DFT results

SnZn2Ni8 [C2/m, monoclinic] by r2SCAN (remark: metallic, and in good metals electrons carry most of the heat) => K/μ 2.60, longitudinal sound velocity 5.46 km/s, sound velocity v_T (shear mode) 2.75 km/s, Debye sound velocity v_D 3.09 km/s, Debye characteristic temperature 405 K, minimum lattice thermal conductivity 1.2 W m-1 K-1
CsAuTe3 [C2/c] by r2SCAN+rVV10 => K/μ 2.49, longitudinal sound velocity 2.10 km/s, sound velocity v_T (shear mode) 1.08 km/s, Debye sound velocity v_D 1.21 km/s, Debye characteristic temperature 107 K, minimum lattice thermal conductivity 0.21 W m-1 K-1
Pd3NiTi2ZrAs4 [Pm, monoclinic] by r2SCAN (remark: metallic, and in good metals electrons carry most of the heat) => K/μ 2.38, longitudinal sound velocity 5.27 km/s, sound velocity v_T (shear mode) 2.74 km/s, Debye sound velocity v_D 3.07 km/s, Debye characteristic temperature 357 K, minimum lattice thermal conductivity 0.92 W m-1 K-1
Cs2Ca2P6O18·2H2O [P21/c, monoclinic] by r2SCAN => K/μ 2.06, longitudinal sound velocity 4.29 km/s, sound velocity v_T (shear mode) 2.33 km/s, Debye sound velocity v_D 2.60 km/s, Debye characteristic temperature 317 K, minimum lattice thermal conductivity 0.84 W m-1 K-1
Ca7Ge2NbN9 [P21/m, monoclinic] by r2SCAN => K/μ 1.65, longitudinal sound velocity 6.80 km/s, sound velocity v_T (shear mode) 3.94 km/s, Debye sound velocity v_D 4.37 km/s, Debye characteristic temperature 533 K, minimum lattice thermal conductivity 1.4 W m-1 K-1
SnIr3La6 [P21/m, monoclinic] by r2SCAN (remark: metallic, and in good metals electrons carry most of the heat) => K/μ 3.23, longitudinal sound velocity 3.14 km/s, sound velocity v_T (shear mode) 1.47 km/s, Debye sound velocity v_D 1.65 km/s, Debye characteristic temperature 157 K, minimum lattice thermal conductivity 0.35 W m-1 K-1
NiBaSi [Cmce, orthorhombic] by r2SCAN (remark: metallic, and in good metals electrons carry most of the heat) => K/μ 2.46, longitudinal sound velocity 4.23 km/s, sound velocity v_T (shear mode) 2.17 km/s, Debye sound velocity v_D 2.43 km/s, Debye characteristic temperature 250 K, minimum lattice thermal conductivity 0.57 W m-1 K-1
Ga2Pd3Sc [P63/mmc, hexagonal] by r2SCAN (remark: metallic, and in good metals electrons carry most of the heat) => K/μ 2.61, longitudinal sound velocity 4.90 km/s, sound velocity v_T (shear mode) 2.47 km/s, Debye sound velocity v_D 2.77 km/s, Debye characteristic temperature 328 K, minimum lattice thermal conductivity 0.87 W m-1 K-1
krieselite (Al2GeO4F2) by r2SCAN => K/μ 1.52, longitudinal sound velocity 8.09 km/s, sound velocity v_T (shear mode) 4.79 km/s, Debye sound velocity v_D 5.30 km/s, Debye characteristic temperature 730 K, minimum lattice thermal conductivity 2.1 W m-1 K-1
Rb3Ce2BiSe6 [C2/m] by r2SCAN+rVV10 => K/μ 1.76, longitudinal sound velocity 3.55 km/s, sound velocity v_T (shear mode) 2.02 km/s, Debye sound velocity v_D 2.24 km/s, Debye characteristic temperature 209 K, minimum lattice thermal conductivity 0.41 W m-1 K-1
MnPd9Zn2 [P4/mmm] by r2SCAN (remark: metallic, and in good metals electrons carry most of the heat) => K/μ 3.74, longitudinal sound velocity 4.58 km/s, sound velocity v_T (shear mode) 2.03 km/s, Debye sound velocity v_D 2.29 km/s, Debye characteristic temperature 279 K, minimum lattice thermal conductivity 0.80 W m-1 K-1
Co2Ag2F7 [I41/amd, tetragonal] by r2SCAN+U (remark: metallic, and in good metals electrons carry most of the heat) => K/μ 3.05, longitudinal sound velocity 4.97 km/s, sound velocity v_T (shear mode) 2.37 km/s, Debye sound velocity v_D 2.67 km/s, Debye characteristic temperature 339 K, minimum lattice thermal conductivity 0.98 W m-1 K-1